| Compound | Symmetry | System | Functional | Remark | Result | experimental value |
|---|---|---|---|---|---|---|
| tetragonal Si2GeC | P-4m2 | - | r2SCAN meta-GGA | doubtful: the cell and its end members may not have kept one structure | mixing enthalpy with respect to F-43m SiC and F-43m SiGe 455.1 meV per atom | - |
| zinc blende indium phosphide | F-43m | (110) surface plane, 12.6 Å thick film | DFT (PBE) | - | E_vac − E_VBM 5.19 eV | ionisation energy = 5.69 eV ((110) face, photothreshold) |
| rhombohedral TiSiC2 | R3m | - | HSE03 | - | computed energy band gap 1.86 eV | - |
| tetragonal intermetallic Sc3Pb | I4/mmm | - | rVV10 | - | D(E) averaged from about 0.2 eV below to about 0.2 eV above E_F 1.413 states/eV per atom; ⟨v_F⟩ 1.759 10⁵ m/s | - |
| alpha-quartz-type beryllium fluoride | - | (0001) surface plane, 10.4 Å thick film | PW91 | - | E_vac − E_VBM 9.74 eV | - |
| tin disulfide | - | two-dimensional crystal | DFT (PBEsol) | - | E_vac − E_VBM 6.75 eV | - |
| monoclinic intermetallic Mo4Re | C2/m | - | optB88-vdW | - | computed energy band gap 0.00 eV | - |
| trigonal ordered Sc0.5Al0.5N | P3m1 | (11-20) surface plane, 6.7 Å thick film | DFT (PBEsol) | - | conduction band minimum below the vacuum level 2.19 eV | - |